| crystal | space group | case | functional | remark | result |
|---|---|---|---|---|---|
| In2AlP2Sb | P-3m1 | (11-20) surface, 5.7 Å film | DFT (PBEsol) | doubtful | density of states within about 0.2 eV of the Fermi energy 0.405 states/eV per atom |
| (101)-oriented tetragonal dizirconium silicide surface | I4/mcm | 4.1 Å film | DFT (PBEsol) | - | density of states within about 0.2 eV of the Fermi energy 1.059 states/eV per atom |
| monoclinic Zr2NiP | P2_1/m | - | DFT (LDA) | - | density of states within about 0.2 eV of the Fermi energy 0.746 states/eV per atom |
| (001)-oriented monoclinic Ni3In2Bi2 surface | C2/m | 10.2 Å film | DFT (r2SCAN) | - | density of states within about 0.2 eV of the Fermi energy 0.588 states/eV per atom |
| (100)-oriented orthorhombic Ag2Ti2SiGe surface | Pmn2_1 | 3.8 Å film | DFT (PBEsol) | - | density of states within about 0.2 eV of the Fermi energy 0.805 states/eV per atom |
| (100)-oriented orthorhombic zirconium cobalt hydride surface | Cmcm | 3.5 Å film | DFT (PBE) | - | density of states within about 0.2 eV of the Fermi energy 0.316 states/eV per atom; electron spin polarization in an energy window around EF -2.64 %; largest on-site spin moment 1.214 μB |
| PaSb2 | - | (100) film, about 9 Å thick, with Pb for the outermost Sb | DFT (LDA) | - | density of states within about 0.2 eV of the Fermi energy 2.086 states/eV per atom; largest on-site spin moment 0.000 μB |
| Si3GeSn2 | Imm2 | - | DFT (PBEsol) | - | density of states within about 0.2 eV of the Fermi energy 0.089 states/eV per atom |
| (11-20)-oriented trigonal CSi3 surface | P3m1 | 10.1 Å film | DFT (PBE) | - | density of states within about 0.2 eV of the Fermi energy 0.174 states/eV per atom |
| (010)-oriented orthorhombic Li2Ga surface | Cmcm | 9.4 Å film | DFT (LDA) | doubtful | density of states within about 0.2 eV of the Fermi energy 0.445 states/eV per atom |
| (10-11)-oriented rhombohedral GST124 surface | R-3m | 11.0 Å film | DFT (PBE) | - | density of states within about 0.2 eV of the Fermi energy 0.496 states/eV per atom |
| (100)-oriented orthorhombic nickel monosilicide surface | Pnma | 7.7 Å film | DFT (PBEsol) | doubtful | density of states within about 0.2 eV of the Fermi energy 0.562 states/eV per atom |
| TaNb2C3 | I4/mmm | - | DFT (PBEsol) | - | density of states within about 0.2 eV of the Fermi energy 0.306 states/eV per atom |
| 2H-vanadium disulfide | - | free-standing 2D crystal, 4 layers | vdW-DF | - | density of states within about 0.2 eV of the Fermi energy 0.323 states/eV per atom; electron spin polarization in an energy window around EF -36.10 %; largest on-site spin moment 0.874 μB |
| (100)-oriented tetragonal ZrCuSiAs surface | P4/nmm | 7.3 Å film | DFT (PBE) | - | density of states within about 0.2 eV of the Fermi energy 0.512 states/eV per atom |
| hexagonal BiPd | P6_3/mmc | - | DFT (PBE) | - | density of states within about 0.2 eV of the Fermi energy 0.492 states/eV per atom; ⟨vF⟩ 8.469 10⁵ m/s |